Task: estimate the HSE06+D3(BJ) result for a neutral S vacancy (site 5 of 5) in ordered ZrSnS$_{3.5}$Se$_{0.5}$ in Pm, No. 6 (24-atom supercell, referenced to the pure elements) (remark: doubtful: it includes the strain energy of another functional's geometry).
Answer: defect formation enthalpy ΔH$_{f}$ 1.87 eV

Q: What does r2SCAN give for a neutral K vacancy in K2VBr6 in Fm-3m (36-atom cell, from the pure elements)?
A: The defect formation enthalpy ΔH$_{f}$ is 4.25 eV.

Q: What does vdW-DF3-opt2 give for a neutral Ca vacancy (13-fold site) in Ca$_{3}$Cu$_{4}$Si$_{2}$ in C2/m, No. 12 (27-atom supercell, referenced to the pure elements) (remark: doubtful: it includes the strain energy of another functional's geometry)?
A: The defect formation enthalpy ΔH$_{f}$ is 2.66 eV.

Q: What does PET-OMat-S+D3(BJ) (machine-learned potential) give for a neutral Se vacancy (site 9 of 9) in Hf4SnSe9Te in Cm (30-atom cell, from the pure elements)?
A: The defect formation enthalpy ΔH$_{f}$ is 3.07 eV.

Task: estimate the HSE06 result for a neutral Ca vacancy in CaLa$_{2}$O$_{4}$ in Fd$\bar{3}$m, No. 227 (28-atom supercell, referenced to the pure elements) (remark: doubtful: it includes the strain energy of another functional's geometry).
Answer: defect formation enthalpy ΔH$_{f}$ 10.39 eV

Q: What does r2SCAN give for a neutral Ni vacancy (site 1 of 5) in GeNi$_{14}$V in P4/mmm, No. 123 (32-atom supercell, referenced to the pure elements) (remark: doubtful)?
A: The defect formation enthalpy ΔH$_{f}$ is 1.33 eV.

Task: estimate the SevenNet-0+D3(BJ) (machine-learned potential) result for a neutral Sn vacancy (site 3 of 3) in MgO$_{6}$Sn$_{3}$Zn$_{2}$ in Cm, No. 8 (24-atom supercell, referenced to the pure elements).
Answer: defect formation enthalpy ΔH$_{f}$ 2.87 eV

Task: estimate the PBEsol result for neutral antisite P on the Al sublattice in ordered In$_{1.5}$Al$_{0.5}$NP in Pmm2, No. 25 (32-atom supercell, referenced to the pure elements).
Answer: defect formation enthalpy ΔH$_{f}$ 1.59 eV

Task: estimate the PET-OMAD-S (machine-learned potential) result for a neutral Pt vacancy (site 1 of 3) in Ca$_{2}$GaPt$_{4}$Zn$_{3}$ in P$\bar{4}$m2, No. 115 (30-atom supercell, referenced to the pure elements).
Answer: defect formation enthalpy ΔH$_{f}$ 1.55 eV

Q: What does SevenNet-0 (machine-learned potential) give for a neutral Al vacancy (next to 6 Al and 6 Nb) in AlC$_{2}$MoNb$_{2}$ in P3m1, No. 156 (48-atom supercell, referenced to the pure elements)?
A: The defect formation enthalpy ΔH$_{f}$ is 2.42 eV.

Task: estimate the HSE06 result for a neutral O vacancy in AgCuO$_{2}$ in P6$_{3}$/mmc, No. 194 (32-atom supercell, referenced to the pure elements) (remark: doubtful: it includes the strain energy of another functional's geometry).
Answer: defect formation enthalpy ΔH$_{f}$ 1.08 eV

Task: estimate the HSE06 result for a neutral Li interstitial in Na2PdO3 in C2/m (36-atom cell, from the pure elements) (remark: doubtful: it includes the strain energy of another functional's geometry).
Answer: defect formation enthalpy ΔH$_{f}$ -0.60 eV